crystal & space group & theory & remark & average high-frequency dielectric constant & orientationally averaged refractive index in the long-wavelength limit \\
\hline
Ca2 Pb2 S3 Te1 & I4/mmm & GGA-PBEsol & doubtful & 11.34 & 3.368 \\